DFT results

When interstitial Cu in amorphous Ta2O5 (averaged over the lowest-energy site in each cell) is calculated with DD-PBE0 on r²SCAN geometries (remark: not checked against measurements; a learned potential made the glass), the transition level ε(2+/+) measured from the VBM is 2.96 eV.